Computed values

a shorted capacitor of monoclinic (P21/c) ZrO2 (001) between Ti-ended TiN(111) electrodes, 8 cation planes thick, clamped to the polar phase's lattice, twofold axis a along the polar phase's long axis, rock-salt TiN strained to fit the film, abrupt single-domain model; PBEsol on r²SCAN+rVV10 geometries (remark: not checked against measurements); energy difference ΔE with respect to the equivalent polar-film capacitor: -16 meV per formula unit; part of the energy relative to the polar capacitor that comes from the two interfaces and the field: 0.28 J/m²
short-circuited Mo(110)/ZrO2(100)/Mo(110) capacitor with a tetragonal (P42/nmc) film, 8 cation planes thick, clamped to the polar phase's lattice, pseudocubic indices, fourfold axis in the plane along the polar phase's long axis, bcc Mo strained to fit the film, abrupt single-domain model; PBEsol with a finer k-mesh on r²SCAN+rVV10 geometries (remark: not checked against measurements); energy difference ΔE with respect to the equivalent polar-film capacitor: 30 meV per formula unit
shorted capacitor of monoclinic (P21/c) Hf0.5Zr0.5O2 (001) between Si-ended CoSi2(001) electrodes, 8 cation planes thick, ordered alloy, clamped to the polar phase's lattice, twofold axis a along the polar phase's long axis, fluorite-type CoSi2 strained to fit the film, abrupt single-domain model; RPBE on r²SCAN+rVV10 geometries (remark: not checked against measurements; the electrode is strained by up to 5.1%); energy difference ΔE with respect to the equivalent polar-film capacitor: -71 meV per formula unit; part of the energy relative to the polar capacitor that comes from the two interfaces and the field: 0.03 J/m²
short-circuited capacitor of tetragonal P42/nmc Hf0.5Zr0.5O2(100) with Ti-terminated TiN(111) electrodes, 8 cation planes thick, ordered alloy, clamped to the polar phase's lattice, pseudocubic indices, fourfold axis in the plane along the polar phase's long axis, rock-salt TiN strained to fit the film, abrupt single-domain model; PBEsol on r²SCAN+rVV10 geometries (remark: not checked against measurements; the reference film became distorted at an interface); energy difference ΔE with respect to the equivalent polar-film capacitor: 33 meV per formula unit; part of the energy relative to the polar capacitor that comes from the two interfaces and the field: -0.26 J/m²